First-principles data

Calculations on Sb3AsO2S4 (space group Cm) with LDA (remark: doubtful: it includes the strain energy of another functional's geometry) yield an enthalpy of mixing ΔH_mix from the Cmc21 end members As2OS2 and Sb2OS2 of 23.08 meV atom⁻¹.
With LDA, we obtain for SbAs3O2S4 (space group Cm) (remark: doubtful: it includes the strain energy of another functional's geometry) an enthalpy of mixing ΔH_mix from the Cmc21 end members As2OS2 and Sb2OS2 of 21.44 meV atom⁻¹.